Compound; Symmetry; Method; Formation enthalpy [eV atom⁻¹]; observed
rutile molybdenum dioxide; -; r²SCAN+U; -2.05; formation enthalpy = -130 kcal/mol, or -1.879 eV/atom (tetragonal, TiO2 type, 298 K)
Ti11O18; P1; r²SCAN+rVV10; -3.25; -
LaFeTeO6; P-31c; HSE06 hybrid DFT; -2.04; -
trigonal TiVSiC; P-3m1; r2SCAN meta-GGA; -0.72; -
alpha-cerium dicarbide; -; r²SCAN+rVV10; -0.31; formation enthalpy = -97.1 kJ/mol (tetragonal, 298 K)
hexagonal Sr5Bi3; P63/mcm; r²SCAN+rVV10; -1.10; -
CoCdIn2; P42/mnm; r²SCAN+rVV10; 0.01; -
orthorhombic TiTe5; Cmcm; r²SCAN+D3; -0.40; -
triclinic TiSn7O8(SO4)8; P-1; r²SCANh; -1.61; -
triclinic Mg15ZnTa8N24; P1; r²SCANh; -1.24; -
TiTa6W5; Immm; r2SCAN meta-GGA; -0.08; -
trigonal La2MgGa6; P-3m1; r2SCAN meta-GGA; -0.58; -
monoclinic Ag5Au4Zn2; P2/m; r2SCAN meta-GGA; -0.10; -
rhombohedral ZrNbC2; R-3m; r2SCAN meta-GGA; -0.84; -
orthorhombic Ca3Cu4Ge4; Immm; r²SCAN+rVV10; -0.47; -
monoclinic Sr23GeNb4O32; Cm; r2SCAN meta-GGA; -2.94; -